In2O3(111) (bixbyite, clean surface), surface In atom (bonded to 5 O, and to O of the adsorbate; 0.8 Å below the adsorbate-free surface's top heavy atom; one of 2 alike) beside intact adsorbed HCOOH, adsorbate coverage of 0.56 per nm²; r2SCAN+rVV10 (remark: at best metastable, as a reacted form is lower; a bond of the surface opens); shortest In–O bond length 2.14 Å; length of the longest indium–oxygen bond 2.28 Å; bond length between surface In and adsorbate O 2.19 Å
2H-MoS2, pair made of substitutional N on the S site and substitutional Ti on the Mo site, 2H polytype, at the measured lattice, charge -1, Cs symmetry, local vibrational mode: the highest of 5; r2SCAN meta-GGA; kinetic energy distribution (KED) fraction for the N atom in the defect 0.89; mode KE fraction on one Mo (1.98 Å from defect N) 0.04; mode KE fraction on one Mo (1.99 Å from defect N) 0.04; fractional contribution to the mode kinetic energy from a S atom in the neighbourhood of the defect 0.02; angle between the c axis and the displacement of the defect N atom 37 degrees